{"compound": "intermetallic Ba4AlSn3", "space_group": "Pmm2", "system": "recoil-free γ-ray resonance absorption by tin-119", "method": "r2SCAN", "average isomer shift relative to CaSnO3 or SnO2 [mm/s]": 1.98}
{"compound": "KLi4AlO4", "space_group": "P21/c", "method": "r2SCAN", "occupation n_3p per K atom": 6.0, "occupied K 3p band center relative to the valence band maximum [eV]": -12.33, "occupation n_3p per Al atom": 0.8, "occupied Al 3p band center relative to the valence band maximum [eV]": -2.44, "occupation n_2p per O atom": 5.4, "occupied O 2p band center relative to the valence band maximum [eV]": -1.43}
{"compound": "C12H16Br2MnN8", "space_group": "C2/c", "method": "r²SCAN+rVV10", "Br NQCC (absolute value) [MHz]": 60.6, "highest Br NQR frequency [MHz]": 30.8}
{"compound": "CrPO4", "space_group": "P-1", "method": "r²SCAN+U", "density-of-states mass of conduction electrons [mₑ]": 10, "effective density of states for electrons at T = 300 K [cm⁻³]": 8.5e+20, "energy separation to the next conduction band of the same spin [eV]": 0.00, "hole effective mass [mₑ]": 11, "hole density-of-states effective mass [mₑ]": 9.3, "effective density of states for holes at T = 300 K [cm⁻³]": 7.1e+20}
{"compound": "Mg3IrPd2", "space_group": "Cmmm", "method": "r2SCAN", "E_form [eV per atom]": -0.62}
{"compound": "nickel germanide Ni3Ge", "space_group": "I4/mmm", "method": "r2SCAN", "imaginary part of the interband dielectric function at 0.5 eV": 47, "imaginary part of the interband dielectric function at 0.75 eV": 41, "imaginary part of the interband dielectric function at 1 eV": 39, "imaginary part of the interband dielectric function at 1.25 eV": 34, "imaginary part of the interband dielectric function at 1.5 eV": 29, "imaginary part of the interband dielectric function at 2 eV": 16}
{"compound": "LiBeN2H5F4", "space_group": "Pna21", "method": "r2SCAN", "r2SCAN band gap without spin-orbit coupling [eV]": 6.30}
{"compound": "intermetallic Ta7Mo", "space_group": "C2/m", "method": "r2SCAN", "molybdenum electric field gradient (Vzz) [×10²¹ V/m²]": -2.23, "η of the EFG at Mo": 0.61, "Mo NQCC (absolute value) [MHz]": 1.19, "highest Mo NQR frequency [MHz]": 0.335}